Calculated properties

At the LDA level, a nanosheet of Sb4S3SeTe2 (εyy = +2.4%, other strain components zero, y in-plane and ⊥ shortest lattice vector) shows a calculated minimum direct energy gap of 1.001 eV.
According to SCAN, cinnabar-phase CdTe ((10-10) biaxial strain, ε = +3%) has a calculated minimum direct energy gap of 0.386 eV. In experiments on unstrained CdTe (zinc blende, F-43m), the band gap is 1.5 eV.
At the GLLB-SC level, Zn2SSe (P-4m2) shows a calculated minimum direct energy gap of 2.818 eV.
At the GW (G₀W₀@LDA) level, HfZrO4 (P-4m2) (+2.4% uniaxial strain along [001]) shows a calculated minimum direct energy gap of 6.266 eV.
At the GW (G₀W₀@PBE) level, CuPt-ordered GaP0.5As0.5 (R3m) ((0001) biaxial strain, ε = +1%) shows a calculated minimum direct energy gap of 1.663 eV. In experiments on GaP0.5As0.5 (alloy, F-43m), the smallest direct gap is 2.04 eV (polycrystal, 1e+17 carriers per cm³, 300 K, electroreflectance).
At the HSE06 level, ScCa2TaO6 (Pmm2) shows a calculated minimum direct energy gap of 4.436 eV.
According to PBE+D3(BJ), YBiTe3 (R3m) (+1.6% biaxial strain in the (0001) plane) has a calculated minimum direct energy gap of 0.839 eV.
At the HSE06 level, NbVO5 (Cm) shows a calculated minimum direct energy gap of 3.494 eV.
According to PBEsol, Y2ScAlN4 (R3m) (shear strain of +3% between the [1-100] and [11-20] directions) (remark: doubtful: the gap is so narrow that the bands may be crossed or inverted) has a calculated minimum direct energy gap of 0.976 eV.
According to HSE06@PBE, HfZrSi2O8 (I-4m2) (+2.4% strain along [100], no Poisson relaxation) has a calculated minimum direct energy gap of 7.055 eV.
At the r²SCAN level, α-CsPbI3 (Pm-3m) shows a calculated minimum direct energy gap of 1.726 eV.
According to B3LYP, CsKPtF6 (F-43m) has a calculated minimum direct energy gap of 5.114 eV.
At the rev-vdW-DF2 level, ordered W0.5Mo0.5O3 (Pm) (+2.4% strain along [010], no Poisson relaxation) shows a calculated minimum direct energy gap of 2.242 eV.
At the PBEsol level, Al7As6Sb (I-4m2) (at the lattice parameters of Ga7As6Sb) shows a calculated minimum direct energy gap of 1.024 eV.
According to GW (G₀W₀@PBE), C (Fd-3m) has a calculated minimum direct energy gap of 7.378 eV. Experimentally, it has a smallest direct gap of 7.3 eV (diamond, 298 K).
According to GW (G₀W₀@LDA), carobbiite (KF) (+1% [111] uniaxial strain) has a calculated minimum direct energy gap of 10.15 eV. Measurements on unstrained KF (rocksalt, Fm-3m) find a band gap of 10.9 eV (80 K, direct, Γ15(3/2)-Γ1 interband threshold, optical absorption).